DFT results

orthorhombic AgMnSnS4 in Imma, at T = 300 K by DFT-r2SCAN => lattice thermal conductivity (a) 2.1 W/(m K), lattice thermal conductivity (b) 2.7 W/(m K), lattice thermal conductivity (c) 1.9 W/(m K)
hexagonal BaGa(BO3)F2 in P63/m, at T = 300 K by DFT-r2SCAN => lattice thermal conductivity 2.4 W/(m K), isotopically pure lattice thermal conductivity 2.4 W/(m K), lattice thermal conductivity in 100 nm grains 1.9 W/(m K), lattice thermal diffusivity 0.98 mm²/s, isochoric heat capacity 2.42 MJ/(m³ K), heat capacity weighted anharmonic linewidth percent of frequency 2.8